DFT results

- a free-standing (111) film of 5 cation layers cut from polar orthorhombic (Pca21) HfO2, polar axis c, with 3 NH3 taken up on each face per 45 Å² cell: one-shot HSE06 on r2SCAN+rVV10 orbitals and geometries (remark: this method missed its lab check; sensitive to the arrangement of H; the k-mesh can miss a band edge) ionization energy from the bulk VBM at the positive polar surface 4.57 eV, ionization energy (IE) from the bulk VBM at the face with negative polarization charge 6.17 eV
- substrate-free Hf0.5Zr0.5O2 film 5 cation layers thick, cut parallel to the (010) plane of the antipolar Pbca crystal, indexed on a 10.0 × 5.2 × 5.1 Å cell, Hf and Zr in alternate planes, bare: r2SCAN+rVV10 (remark: not checked against measurements; the k-mesh can miss a band edge) ionisation potential referenced to the higher of the two faces' vacuum levels 8.31 eV, ionization energy of the surface with the lower vacuum level 7.43 eV, EEA on the high-vacuum-level side of the film 4.78 eV, electron affinity of the surface with the lower vacuum level 3.89 eV, calculated VBM–CBM gap (counting any surface states) 3.53 eV
- substrate-free ZrO2 film with a thickness of 4 cation layers, cut parallel to the (111) plane of the polar Pca21 crystal, polar axis c, with 4 H2O taken up on each face and 1 × (H⁺ taken off on the positive face and H⁺ added on the negative face) per 46 Å² cell: one-shot HSE06 on r2SCAN+rVV10 orbitals and geometries (remark: not checked against measurements; some molecules are loosely bound and turn easily; sensitive to the arrangement of H; the k-mesh can miss a band edge) ionisation potential at the positive polar surface 7.09 eV, ionization potential (IP) of the negative polar face 6.30 eV, electron affinity of the positive polar surface 1.35 eV, P− surface electron affinity 0.56 eV, calculated VBM–CBM gap (counting any surface states) 5.74 eV